According to RPBE, the (601) face of barium copper arsenide Ba3Cu4As4 [C2/m, no. 12] has a RPBE E_ad(OH) of -1.46 eV, a RPBE E_ad(OOH) of 2.11 eV and a RPBE adsorption energy difference (OH minus OOH) of -3.571 eV. At the r2SCAN level, CaLa3O4Se3 [Amm2, no. 38] shows a mean atomic volume of 21 A^3/atom. According to r2SCAN, the neutral V_Li defect in Li7O2Br2Cl [I4/mmm, no. 139] (lithium-rich environment) has a formation enthalpy of 3.9 eV. According to r2SCAN, intermetallic TmNiIr [Imma, no. 74] has a formation energy from the elements of -0.8 eV atom⁻¹.